According to LAK, Sc2InN3 (space group C2/m) has a calculated smallest direct gap of 1.919 eV.
At the r2SCAN meta-GGA level, a 2D sheet of Pb₂Sn₂I₇Br (biaxial in-plane strain ε = +1%) shows a calculated smallest direct gap of 2.815 eV.
At the HSE06@PBE level, ordered TlCl₀.₅I₀.₅ (space group Amm2) shows a calculated smallest direct gap of 2.096 eV.
According to PBE0@PBE, a sheet of InSe (+3% biaxial strain in its plane) has a calculated smallest direct gap of 2.212 eV.
According to PBEsol+D3(BJ), Ba₃Mg₂ZnB₃O₉F₃ (space group R3) has a calculated smallest direct gap of 3.976 eV.
According to DFT (PBEsol), PbZrO₃ (lead(II) zirconate) (space group Amm2) (-1.5% strain applied along the [010] axis) has a calculated smallest direct gap of 2.820 eV.
According to DFT (PBEsol), ScAlGa₂N₄ (space group Pm) ([001], [100] shear strain component = +3.6%) has a calculated smallest direct gap of 2.771 eV.
At the DFT (PBEsol) level, Cu₄PbP₁₀ (space group R3m) shows a calculated smallest direct gap of 0.859 eV.
According to DFT (PBEsol), cubic LaAlO3 (space group Pm-3m) (+0.8% biaxial strain in the (001) plane) has a calculated smallest direct gap of 3.444 eV. Measurements on unstrained LaAlO3 (perovskite, R-3c) find a band gap of 5.6 eV.
According to HSE06@PBE, H2NbBiO6 (space group R-3) has a calculated smallest direct gap of 2.765 eV.
According to GW (G0W0@PBE), PbSn₂C₃ (space group P3m1) (-1% strain applied along the [0001] axis) has a calculated smallest direct gap of 0.349 eV.
At the PBE0+D3(BJ) level, MgHfTiO₅ (space group Amm2) shows a calculated smallest direct gap of 5.657 eV.
At the DFT (PBE) level, Pb2HfSnO6 (space group P4/mmm) shows a calculated smallest direct gap of 2.397 eV.
According to DFT (PBEsol), In₅GaAs₂P₄ (space group P1) (-1% strain applied along the [010] axis) has a calculated smallest direct gap of 0.368 eV.
According to PBE+D3, ordered MgS₀.₈Se₀.₂ (space group R3m) has a calculated smallest direct gap of 2.499 eV.
According to revPBE, a 2D sheet of BiPSeTe₂ has a calculated smallest direct gap of 0.779 eV.
According to GW (G0W0@PBE), BaCl₂ (barium dichloride) (space group P6̄2m) has a calculated smallest direct gap of 6.757 eV.
At the PBE0 level, ordered GaP₀.₈As₀.₂ (space group R3m) shows a calculated smallest direct gap of 2.871 eV. Experiment gives GaP0.8As0.2 (alloy, F-43m) a smallest direct gap of 2.44 eV (polycrystal, 1e+17 carriers per cm³, 300 K, electroreflectance).
At the DFT (PBEsol) level, GeSi₂N₄ (space group Pm) shows a calculated smallest direct gap of 3.773 eV.
According to HSEsol, Y₂ScAsN₄ (space group Pmm2) (pressurized to 4 GPa) (remark: doubtful: the step to a band edge, which was taken from another method's bands, may not hold here) has a calculated smallest direct gap of 0.811 eV.
At the optB88-vdW level, K₂ZnSiH₈ (space group P3m1) shows a calculated smallest direct gap of 2.289 eV.
At the PBE+D3(BJ) level, AlBN₂ (space group Amm2) (pressurized to 2 GPa) shows a calculated smallest direct gap of 2.844 eV.
At the DFT (PBEsol) level, a 2D sheet of HfSnS₄ shows a calculated smallest direct gap of 0.876 eV.
At the r2SCAN0 level, ZrSi₃O₈ (space group P2/m) shows a calculated smallest direct gap of 4.053 eV.